First-principles data

When SnSiO₄ (space group Pc) ((001) in-plane biaxial strain of +1.5%) is calculated with r2SCAN, the distance from oxygen to the furthest atom in its first coordination sphere is 1.628 Å and the strain perpendicular to the (001) plane is -0.693 %.